With r2SCAN, we obtain for GaZr4Hf2Sb2 [Amm2] a volumetric mass density of 8.803 g cm⁻³, a mean NN distance of 2.854 Å, a lattice constant a of 3.924 Å, a unit-cell parameter b of 13.12 Å, a unit-cell parameter c of 7.586 Å and an average distance d_avg from Hf to the 11 nearest atoms of 3.103 Å. With HSE06+D3, we obtain for BiScSb2S3Te3 [Pm] a volumetric mass density of 5.630 g cm⁻³, a mean NN distance of 2.713 Å, a lattice constant a of 7.058 Å, a unit-cell parameter b of 4.011 Å, a unit-cell parameter c of 10.52 Å and a conventional-cell β of 104.7 deg. With r2SCAN, we obtain for Ga5Ni2La [Immm] a volumetric mass density of 7.470 g cm⁻³, a mean NN distance of 2.446 Å, a lattice constant a of 4.021 Å, a unit-cell parameter b of 6.901 Å, a unit-cell parameter c of 9.693 Å and an average distance d_avg from Ni to the 7 nearest atoms of 2.441 Å. With PBEsol, we obtain for Ga2Al2InIrNd [P-4m2] a volumetric mass density of 8.029 g cm⁻³, a mean NN distance of 2.692 Å, an average distance d_avg from Ga to the 3 nearest atoms of 2.604 Å and an average distance d_avg from Al to the 3 nearest atoms of 2.570 Å. With HSE06, we obtain for Ga5N3As2 [C2] a volumetric mass density of 5.936 g cm⁻³, a mean NN distance of 2.066 Å, a lattice constant a of 10.95 Å, a unit-cell parameter b of 4.961 Å, a unit-cell parameter c of 7.780 Å and a conventional-cell β of 134.3 deg. With HSE06+D3, we obtain for Sb2SnTe3Se2 [P1] a volumetric mass density of 5.039 g cm⁻³, a mean NN distance of 2.665 Å, a lattice constant a of 6.978 Å, a unit-cell parameter b of 6.908 Å, a unit-cell parameter c of 7.310 Å and an average distance d_avg from Se to the 2 nearest atoms of 2.572 Å. With r²SCAN+D3(BJ), we obtain for Bi4Te4SeS [P2/m] a volumetric mass density of 7.470 g cm⁻³, a mean NN distance of 3.032 Å, a lattice constant a of 7.411 Å, a unit-cell parameter b of 4.277 Å, a unit-cell parameter c of 10.51 Å and a conventional-cell β of 103.6 deg. With HSE06, we obtain for Cd6SrRa2As6 [P-31m] a volumetric mass density of 6.600 g cm⁻³, a mean NN distance of 2.858 Å, a lattice constant a of 7.880 Å, a unit-cell parameter c of 7.784 Å, an average distance d_avg from Ra to the 6 nearest atoms of 3.352 Å and an average distance d_avg from Sr to the 6 nearest atoms of 3.310 Å. Calculations on RuMo3Ge4 [R3] with r2SCAN yield a volumetric mass density of 9.341 g cm⁻³, a mean NN distance of 2.478 Å, a lattice constant a of 7.002 Å, a unit-cell parameter c of 8.533 Å, an average distance d_avg from Ru to the 13 nearest atoms of 2.829 Å and an average distance d_avg from Mo to the 13 nearest atoms of 2.828 Å. Calculations on Bi3As5Te6 [Pm] with PBEsol yield a volumetric mass density of 7.409 g cm⁻³, a mean NN distance of 2.836 Å, a lattice constant a of 7.184 Å, a unit-cell parameter b of 4.159 Å, a unit-cell parameter c of 13.47 Å and a conventional-cell β of 100.3 deg. With r2SCAN, we obtain for Mg2In4AlZnSn4 [I222] a volumetric mass density of 5.994 g cm⁻³, a mean NN distance of 2.923 Å, a lattice constant a of 6.485 Å, a unit-cell parameter b of 6.493 Å, a unit-cell parameter c of 14.15 Å and an average distance d_avg from Zn to the 12 nearest atoms of 3.116 Å. With r2SCAN, we obtain for RuCo3Ni2Si4 [P2/m] a volumetric mass density of 7.078 g cm⁻³, a mean NN distance of 2.311 Å, a lattice constant a of 4.988 Å, a unit-cell parameter b of 3.689 Å, a unit-cell parameter c of 6.473 Å and a conventional-cell β of 90.54 deg. With r2SCAN, we obtain for In5Y4Se3 [C2/m] a volumetric mass density of 6.395 g cm⁻³, a mean NN distance of 2.930 Å, a lattice constant a of 14.31 Å, a unit-cell parameter b of 4.892 Å, a unit-cell parameter c of 9.712 Å and a conventional-cell β of 117.0 deg. Calculations on Sc4SiGe3O14 [R-3m] with r2SCAN yield a volumetric mass density of 4.961 g cm⁻³, a mean NN distance of 1.898 Å, a lattice constant a of 6.755 Å, a unit-cell parameter c of 16.51 Å, an average distance d_avg from Si to the 6 nearest atoms of 1.784 Å and an average distance d_avg from Ge to the 6 nearest atoms of 1.875 Å. With r2SCAN, we obtain for Ti5SeS3 [Cm] a volumetric mass density of 4.532 g cm⁻³, a mean NN distance of 2.485 Å, a lattice constant a of 13.37 Å, a unit-cell parameter b of 3.395 Å, a unit-cell parameter c of 9.328 Å and a conventional-cell β of 134.1 deg. Calculations on BeMg3Ge4P8 [C2] with HSE06 yield a volumetric mass density of 3.091 g cm⁻³, a mean NN distance of 2.328 Å, a lattice constant a of 7.873 Å, a unit-cell parameter b of 10.72 Å, a unit-cell parameter c of 7.894 Å and a conventional-cell β of 90.10 deg. Calculations on Ni3Co3Cr2S8 [F222] with r2SCAN (remark: doubtful) yield a volumetric mass density of 4.199 g cm⁻³, a mean NN distance of 2.198 Å, a lattice constant a of 10.37 Å, a unit-cell parameter b of 10.42 Å, a unit-cell parameter c of 10.44 Å and an average distance d_avg from Ni to the 4 nearest atoms of 2.220 Å. With r2SCAN, we obtain for Co6V2MnGe3 [Immm] a volumetric mass density of 8.606 g cm⁻³, a mean NN distance of 2.458 Å, a lattice constant a of 4.060 Å, a unit-cell parameter b of 5.684 Å, a unit-cell parameter c of 12.18 Å and an average distance d_avg from Mn to the 8 nearest atoms of 2.511 Å. Calculations on AgCdGaTe2Se [Cc] with HSE06 yield a volumetric mass density of 5.699 g cm⁻³, a mean NN distance of 2.578 Å, a lattice constant a of 7.728 Å, a unit-cell parameter b of 13.10 Å, a unit-cell parameter c of 7.701 Å and a conventional-cell β of 111.1 deg. Calculations on AuPt3La [Imm2] with PBEsol yield a volumetric mass density of 15.93 g cm⁻³, a mean NN distance of 2.654 Å, a lattice constant a of 4.630 Å, a unit-cell parameter b of 6.317 Å, a unit-cell parameter c of 6.566 Å and an average distance d_avg from Au to the 9 nearest atoms of 2.892 Å. With r2SCAN, we obtain for NbTaLa5O12 [C2] a volumetric mass density of 6.506 g cm⁻³, a mean NN distance of 2.199 Å, a lattice constant a of 12.98 Å, a unit-cell parameter b of 6.107 Å, a unit-cell parameter c of 7.826 Å and a conventional-cell β of 107.4 deg. Calculations on YSrO4 [C2/m] with PBEsol yield a volumetric mass density of 4.640 g cm⁻³, a mean NN distance of 1.943 Å, a lattice constant a of 13.97 Å, a unit-cell parameter b of 3.874 Å, a unit-cell parameter c of 6.802 Å and a conventional-cell β of 110.7 deg. With HSE06, we obtain for Nb3TaO8F4 [Pmm2] a volumetric mass density of 4.576 g cm⁻³, a mean NN distance of 1.931 Å, a lattice constant a of 5.611 Å, a unit-cell parameter b of 7.620 Å, a unit-cell parameter c of 5.633 Å and an average distance d_avg from Ta to the 6 nearest atoms of 1.960 Å. With r²SCAN+D3(BJ), we obtain for AuAgAs2O4 [Pm] a volumetric mass density of 7.116 g cm⁻³, a mean NN distance of 1.834 Å, a lattice constant a of 5.482 Å, a unit-cell parameter b of 2.922 Å, a unit-cell parameter c of 15.21 Å and a conventional-cell β of 96.43 deg. Calculations on Cu3Ba4 [C2/m] with r2SCAN yield a volumetric mass density of 4.605 g cm⁻³, a mean NN distance of 2.856 Å, a lattice constant a of 15.20 Å, a unit-cell parameter b of 4.944 Å, a unit-cell parameter c of 8.310 Å and a conventional-cell β of 121.3 deg. With r2SCAN, we obtain for Ga3AlSi2O10 [Cm] a volumetric mass density of 4.785 g cm⁻³, a mean NN distance of 1.799 Å, a lattice constant a of 9.558 Å, a unit-cell parameter b of 3.539 Å, a unit-cell parameter c of 9.282 Å and a conventional-cell β of 90.74 deg. Calculations on Y4Si3Ge3 [Cm] with r2SCAN yield a volumetric mass density of 5.198 g cm⁻³, a mean NN distance of 2.686 Å, a lattice constant a of 7.412 Å, a unit-cell parameter b of 8.375 Å, a unit-cell parameter c of 7.413 Å and a conventional-cell β of 114.0 deg. With r2SCAN, we obtain for WMo3Zr6 [Amm2] a volumetric mass density of 8.580 g cm⁻³, a mean NN distance of 2.826 Å, a lattice constant a of 4.801 Å, a unit-cell parameter b of 4.802 Å, a unit-cell parameter c of 17.11 Å and an average distance d_avg from W to the 8 nearest atoms of 2.886 Å. Calculations on CuAuK4P2 [C2/m] with r2SCAN yield a volumetric mass density of 3.709 g cm⁻³, a mean NN distance of 2.797 Å, a lattice constant a of 7.459 Å, a unit-cell parameter b of 9.806 Å, a unit-cell parameter c of 5.863 Å and a conventional-cell β of 91.23 deg. With PBEsol, we obtain for Pt3Fe3V2 [C222] (remark: doubtful) a volumetric mass density of 13.67 g cm⁻³, a mean NN distance of 2.568 Å, a lattice constant a of 5.275 Å, a unit-cell parameter b of 7.452 Å, a unit-cell parameter c of 5.281 Å and an average distance d_avg from Pt to the 12 nearest atoms of 2.645 Å. Calculations on Sn3CeS8 [Pm-3m] with r2SCAN yield a volumetric mass density of 4.608 g cm⁻³, a mean NN distance of 2.799 Å, a lattice constant a of 6.473 Å, an average distance d_avg from Ce to the 8 nearest atoms of 2.822 Å and an average distance d_avg from Sn to the 8 nearest atoms of 2.797 Å. With r2SCAN, we obtain for GaAl2In5Ba2 [P-4m2] a volumetric mass density of 5.895 g cm⁻³, a mean NN distance of 2.981 Å, a lattice constant a of 4.842 Å, a unit-cell parameter c of 11.69 Å, an average distance d_avg from Al to the 4 nearest atoms of 2.776 Å and an average distance d_avg from Ga to the 4 nearest atoms of 2.790 Å.